DFT results

SrRh2Zn (space group R-3m) / r2SCAN (remark: metallic, and in good metals electrons carry most of the heat) / Wiedemann–Franz electronic thermal conductivity at 300 K: 18 W m⁻¹ K⁻¹ / K/μ: 2.58 / longitudinal acoustic velocity: 4.27 km s⁻¹ / transverse wave speed cT: 2.16 km s⁻¹ / average elastic wave velocity vm: 2.42 km s⁻¹ / ΘD: 256 K / minimum phonon thermal conductivity: 0.60 W m⁻¹ K⁻¹
WPd2Pt (space group P4mm) / r2SCAN / NN W–Pd separation: 2.73 angstrom / NN W–Pt separation: 2.73 angstrom / dNN(Pd–Pd): 2.77 angstrom
HfTiRuRh (space group P4mm) / r2SCAN / absorption cross section per unit volume of a small sphere in water from 400 to 700 nm: 10 μm²/μm³ / absorption cross section per unit volume of a small sphere in water from 700 to 1350 nm: 6.4 μm²/μm³
Bi3InMo2O12 (space group C2/c) / r2SCAN / per-atom electron population of the occupied Bi(6s) states: 1.8 / mean energy of the filled bismuth 6s states measured from the valence band edge: -7.74 eV / per-atom electron population of the occupied Bi(6p) states: 1.2 / mean energy of the filled bismuth 6p states measured from the valence band edge: -3.52 eV / per-atom electron population of the occupied In(5s) states: 0.6 / mean energy of the filled indium 5s states measured from the valence band edge: -4.72 eV